Computed values

Formula; Functional; Remark; Result
Hf2Si/6H-SiC(0001) Schottky junction; r²SCAN with HSE06 band edges; this method failed its lab check; "electron barrier 1.10 eV; hole barrier 1.81 eV"
BeCu on 4H-SiC(000-1); r²SCAN with HSE06 band edges; this method failed its lab check; "electron barrier 1.95 eV; hole barrier 1.18 eV"
V(110)/LaOCl(001) (matlockite structure); r²SCAN+rVV10 with HSE06 band edges; -; electron barrier 1.36 eV
Pt2Si(101)/MoO3(100) stack; r²SCAN+rVV10 with HSE06 band edges; this method failed a lab check: a barrier's change between two metals on one substrate; "electron barrier 0.27 eV; hole barrier 2.93 eV"
FePt3/3C-SiC(001) Schottky junction; r²SCAN with HSE06 band edges; this method failed its lab check; "electron barrier 0.75 eV; hole barrier 1.47 eV"
Hf2Pd/InAlAs2(110) Schottky junction; r²SCAN with HSE06 band edges; this method failed its lab check; "electron barrier 0.34 eV; hole barrier 1.02 eV"
CuTe(001)/4H SiC(10-10) stack; r²SCAN+rVV10 with HSE06 band edges; this method failed a lab check: a barrier's change between two metals on one substrate; "electron barrier 1.45 eV; hole barrier 1.70 eV"
Pnma CoB(001) on Pc Ag2ZnSiS4(010); r²SCAN+rVV10 with HSE06 band edges; this method failed a lab check: a barrier's change between two metals on one substrate; "electron barrier 1.64 eV; hole barrier 1.34 eV"
YRh on SiGe(110); r²SCAN with HSE06 band edges; this method failed its lab check; "electron barrier 0.61 eV; hole barrier 0.43 eV"
Zr5Al3C(10-10)/AlInN2(100) [wurtzite (11-20)] stack; r²SCAN+rVV10 with HSE06 band edges; this method failed a lab check: a barrier's change between two metals on one substrate; "electron barrier 0.97 eV; hole barrier 1.54 eV"
Ti3AlN(110)/Sc4C3(110) stack; r²SCAN+rVV10 with HSE06 band edges; this method failed a lab check: a barrier's change between two metals on one substrate; "electron barrier 0.44 eV; hole barrier 0.53 eV"
NbIr/AlN(0001) Schottky junction; r²SCAN with HSE06 band edges; this method failed its lab check; "electron barrier 2.90 eV; hole barrier 2.70 eV"